Computed values

BaPbHf2O6 (Cm)
functional: HISS
computed VBM–CBM gap: 4.59 eV

Pb$_{4}$MgTeSe$_{4}$ (No. 87)
functional: r2SCAN meta-GGA
formation enthalpy: -0.75 eV per atom

Mg$_{2}$SSe (No. 166), (0001)-plane biaxial strain: +1%
functional: DFT (PBEsol)
remark: without LO-TO splitting
ω$_{max}$(Γ): 340 1/cm

CoRu$_{3}$Sn$_{8}$ (No. 89)
functional: DFT (PBEsol)
formation enthalpy: -0.18 eV per atom

wurtzite ZnO (P63mc), -0.8% biaxial strain in the (11-20) plane
functional: MVS
computed VBM–CBM gap: 1.47 eV
observed: unstrained ZnO (wurtzite, P63mc): band gap 3.2 eV

CoV (No. 221)
functional: MACE-MPA-0 (machine-learned potential)
remark: without LO-TO splitting
ω$_{max}$(Γ): 173 1/cm

HfWSi (Pnma)
functional: DFT (PBEsol)
Debye temperature from elastic constants: 385.0 K

Mg$_{2}$In$_{2}$S$_{3}$Te$_{2}$ (No. 164)
functional: LDA (VWN)
computed VBM–CBM gap: 1.11 eV

InB$_{3}$N$_{4}$ (No. 215), (111)-plane biaxial strain: +1%
functional: SevenNet-0 (machine-learned potential)
strain energy E$_{s}$: 2.285 meV atom⁻¹
mean in-plane normal stress in the tension-positive convention: 4.593 GPa

SnSi$_{3}$Ge$_{4}$ (No. 215)
functional: PET-OMAD-S (machine-learned potential)
cell volume per atom: 22.9 Å3/atom

Zn2GeTe4 (I-4)
functional: r2SCAN meta-GGA
cell volume per atom: 30.3 Å3/atom

Ag$_{2}$ZnBr$_{4}$ (No. 82)
functional: HSE06 hybrid DFT
formation enthalpy: -0.80 eV per atom

VFeO$_{3}$ (No. 161)
functional: BEEF-vdW
formation enthalpy: -1.78 eV per atom

L11 PtCu (R-3m)
functional: PET-OMAD-S (machine-learned potential)
lowest ω$_{opt}$(Γ) (< 0 if imaginary): 109.7 1/cm

HfNb$_{2}$Mo (No. 123)
functional: DFT (PBEsol)
Debye temperature from elastic constants: 282.9 K

AlBN2 (P-4m2), at 10 GPa
functional: mBJ
computed VBM–CBM gap: 4.56 eV

chalcopyrite-type ZnGeP$_{2}$
functional: DFT (PBEsol)
lowest ω$_{opt}$(Γ) (< 0 if imaginary): 93.15 1/cm

KAgMgS2 (P2/c)
functional: DFT (PBEsol)
remark: without LO-TO splitting
ω$_{max}$(Γ): 372 1/cm

MoPt (No. 51), (010)-plane biaxial strain: -2.4%
functional: MS-PBEl
density of states within about 0.2 eV of the Fermi energy: 0.701 states/eV per atom
average band velocity magnitude at E$_{F}$: 3.678 10⁵ m/s
strain energy E$_{s}$: 37.15 meV atom⁻¹
mean in-plane normal stress in the tension-positive convention: -16.22 GPa

Nb4Ag3 (P6/mmm)
functional: DFT (PBEsol)
elastic stiffness coefficient c$_{33}$: 304.7 GPa
elastic stiffness coefficient c$_{44}$: 53.97 GPa
Poisson's ratio (Voigt–Reuss–Hill average): 0.334
longitudinal sound velocity v$_{l}$ (polycrystalline): 5.211 km/s
transverse wave speed c$_{T}$ in a polycrystalline solid: 2.603 km/s
Debye temperature from elastic constants: 336.4 K

CdZn$_{3}$Te$_{2}$S$_{2}$ (No. 38)
functional: r2SCAN meta-GGA
formation enthalpy: -0.68 eV per atom

BaSrPt$_{2}$Ge$_{6}$ (No. 38)
functional: DFT (PBEsol)
cell volume per atom: 20.7 Å3/atom

Ca$_{2}$SiSe$_{2}$S$_{2}$ (No. 9)
functional: HSE06 hybrid DFT
remark: doubtful: it includes the strain energy of another functional's geometry
ΔH$_{mix}$ relative to Ca$_{2}$SiS$_{4}$ (Ama2) and Ca$_{2}$SiSe$_{4}$ (Ama2): -7.84 meV atom⁻¹

Ca₂AuN (R3m, #160)
functional: WC
remark: doubtful: it includes the strain energy of another functional's geometry
formation enthalpy: -0.92 eV per atom

Mg$_{4}$Cd$_{2}$TeSe$_{5}$ (No. 1)
functional: DFT (PBEsol)
formation enthalpy: -0.94 eV per atom

NiWB$_{2}$ (No. 6)
functional: HSE06 hybrid DFT
cell volume per atom: 9.2 Å3/atom

K$_{2}$GeSeTe (No. 11)
functional: HSE06 hybrid DFT
formation enthalpy: -0.82 eV per atom

Pt$_{2}$Si (No. 139), (100)-plane biaxial strain: +1.2%
functional: HSE12
density of states within about 0.2 eV of the Fermi energy: 0.190 states/eV per atom
average band velocity magnitude at E$_{F}$: 13.60 10⁵ m/s
strain energy E$_{s}$: 4.401 meV atom⁻¹
mean in-plane normal stress in the tension-positive convention: 3.318 GPa

Na$_{2}$Al$_{2}$SeS$_{3}$ (No. 1)
functional: PET-OMat-S (machine-learned potential)
transverse wave speed c$_{T}$ in a polycrystalline solid: 2.139 km/s
Debye temperature from elastic constants: 243.7 K

Sc2InSb (R-3m)
functional: r2SCAN+rVV10
density of states within about 0.2 eV of the Fermi energy: 0.417 states/eV per atom
average band velocity magnitude at E$_{F}$: 5.606 10⁵ m/s

MoPt$_{2}$Se$_{4}$Te$_{2}$ (No. 12)
functional: DFT (PBEsol)
remark: doubtful: it includes the strain energy of another functional's geometry
formation enthalpy: -0.17 eV per atom

Lu$_{4}$S (No. 166)
functional: HSEsol
computed VBM–CBM gap: 0.00 eV